DFT results

Q: What does r2SCAN give for the (010) surface of BaCr2O4 (space group Pmmn) (remark: may be polar)?
A: The surface formation energy is 1.98 J/m^2.

Task: estimate the r2SCAN result for the (001) surface of Ca2Pt3Al9 (space group Cmcm).
Answer: surface formation energy 1.35 J/m^2

Q: What does r2SCAN give for the Hf3CN2 (103) surface (space group Immm, no. 71)?
A: The surface formation energy is 1.79 J/m^2.

Q: What does r2SCAN give for the Zr3ON (001) surface (space group C2/m, no. 12)?
A: The surface formation energy is 1.60 J/m^2.

Task: estimate the r2SCAN result for the CaZn4Se5 (11-23) surface (space group P3m1, no. 156) (remark: perhaps lowered by a distortion).
Answer: surface formation energy 0.37 J/m^2

Task: estimate the r2SCAN result for the Rb4ZrTe4 (210) surface (space group P4_2/nmc, no. 137).
Answer: surface formation energy 0.15 J/m^2

Task: estimate the r2SCAN result for the TiAlGe (131) surface (space group Cmcm, no. 63).
Answer: surface formation energy 1.38 J/m^2

Q: What does r2SCAN+rVV10 give for the (100) surface of Ca2SiSe4 (space group Pnma)?
A: The surface formation energy is 0.58 J/m^2.

Task: estimate the r2SCAN result for the NbPd7 (114) surface (space group I4/mmm, no. 139).
Answer: surface formation energy 1.67 J/m^2

Task: estimate the r2SCAN result for the RbNa2NbO4 (011) surface (space group P2_1/m, no. 11).
Answer: surface formation energy 0.29 J/m^2

Task: estimate the r2SCAN+rVV10 result for the (10-10) surface of Ga3O3N (space group R-3m).
Answer: surface formation energy 1.82 J/m^2

Q: What does r2SCAN give for the NbCrSi (10-10) surface (space group P-62m, no. 189)?
A: The surface formation energy is 2.79 J/m^2.

Task: estimate the r2SCAN+rVV10 result for the In2GeS (101) surface (space group P-4m2, no. 115).
Answer: surface formation energy 0.71 J/m^2

Task: estimate the r2SCAN result for the Sr4Pd5Zn3 (11-28) surface (space group P-6m2, no. 187).
Answer: surface formation energy 0.83 J/m^2

Task: estimate the r2SCAN+U result for the GaMoO3 (100) surface (space group C2/c, no. 15).
Answer: surface formation energy 1.32 J/m^2

Q: What does r2SCAN+rVV10 give for the Ca3In2As4 (010) surface (space group Pnnm, no. 58)?
A: The surface formation energy is 0.86 J/m^2.

Q: What does r2SCAN give for the (11-1) surface of Sr2LuPaO6 (space group P21/c)?
A: The surface formation energy is 1.10 J/m^2.

Task: estimate the r2SCAN result for the Y2Al2Ge3 (001) surface (space group C2/m, no. 12).
Answer: surface formation energy 0.87 J/m^2

Q: What does r2SCAN give for the (112) surface of Pt4Cu3Ge (space group I4/mmm)?
A: The surface formation energy is 1.70 J/m^2.

Q: What does r2SCAN give for the (110) surface of SrBi4Ti4O15 (space group Cmc21)?
A: The surface formation energy is 0.86 J/m^2.

Task: estimate the r2SCAN result for the Nb4NiGe (110) surface (space group I422, no. 97) (nonmagnetic calculation).
Answer: surface formation energy 2.60 J/m^2

Q: What does r2SCAN give for the Nb2Fe3Co (10-11) surface (space group P6_3/mmc, no. 194)?
A: The surface formation energy is 2.76 J/m^2.

Q: What does r2SCAN+rVV10 give for the K3SiTe3 (001) surface (space group C2/m, no. 12)?
A: The surface formation energy is 0.35 J/m^2.

Task: estimate the r2SCAN+rVV10 result for the beta-NaFeO2-type MgSnN2 (100) surface.
Answer: surface formation energy 1.95 J/m^2

Q: What does r2SCAN give for the (10-12) surface of BaCd2P2 (space group P-3m1)?
A: The surface formation energy is 0.62 J/m^2.

Q: What does r2SCAN+rVV10 give for the (010) surface of Bi4O7 (space group P-1)?
A: The surface formation energy is 0.77 J/m^2.

Task: estimate the r2SCAN result for the Tl2Se5 (010) surface (space group C2/m, no. 12).
Answer: surface formation energy 0.15 J/m^2

Task: estimate the r2SCAN result for the PaSc2Fe (001) surface (space group Cmcm, no. 63) (nonmagnetic calculation).
Answer: surface formation energy 1.33 J/m^2

Task: estimate the r2SCAN result for the EuGd2Te4 (110) surface (space group P2/m, no. 10).
Answer: surface formation energy 0.47 J/m^2

Q: What does r2SCAN give for the PbZrO3 (100) surface (space group Amm2, no. 38)?
A: The surface formation energy is 0.93 J/m^2.

Task: estimate the r2SCAN result for the GdInO3 (10-10) surface (space group P6_3cm, no. 185).
Answer: surface formation energy 1.18 J/m^2

Q: What does r2SCAN give for the TmVO4 (114) surface (space group I4_1/a, no. 88)?
A: The surface formation energy is 1.04 J/m^2.